Computed values

IrBa6O2 (010) in C2/m, 8.7 Å thin film | SOGGA | work function: 2.20 eV
Pt7Rh3 (100) in C2/m, 6.9 Å thin film | r²SCAN (remark: doubtful) | density of states within about 0.2 eV of the Fermi level: 1.625 states/eV per atom
K2RbP in Fm-3m | r²SCAN+SOC | mean electron effective mass: 0.19 electron masses
Co7Fe2Zr2Hf in C2 | r²SCAN | volume: 13.5 Å³ per atom
Tl3BS3 in P21/m, Br substituting for S (site 2 of 2), 1 in 12 | rVV10 | calculated widest gap near the Fermi level: 0.920 eV | calculated gap between filled and empty levels: 0.000 eV
RhPd8 in I4/mmm | PET-OMat-S (machine-learned potential) | volume: 15.2 Å³ per atom
InSiTe3 in C2/m, sheet, 2-layer stack | TM | calculated band gap: 0.87 eV
Rb2InBiI6 in R3, Br substituting for I (site 2 of 2), 1 in 24 | HSE06 | lattice constant a: 8.821 Å | lattice constant c: 22.15 Å | mean distance from the doped site to its 2 nearest neighbours: 3.063 Å | change in volume per atom: -0.593 %
RhNb4Ta3 in P4/mmm | r²SCAN+SOC (remark: doubtful: it includes the strain energy of another functional's geometry) | formation energy: -0.13 eV per atom
Ga3Mo in P42/mnm, substitutional aluminum impurity at the gallium site (3-fold site), 1 in every 24 substituted | SevenNet-l3i5 (machine-learned potential) | substitution energy: -0.03 eV
SnSi3S4Te4 in P1 | r²SCAN+D3(BJ) | density: 3.839 g/cm³ | mean distance to the nearest neighbour: 2.285 Å | lattice constant a: 6.803 Å | lattice constant c: 7.872 Å | mean distance from Si to its 2 nearest neighbours: 2.142 Å | mean distance from Sn to its 2 nearest neighbours: 2.442 Å
AlMg7 in I4/mmm, neutral magnesium interstitial, 40-site supercell | HSE06 | density of states within about 0.4 eV of the Fermi level: 0.359 states/eV per atom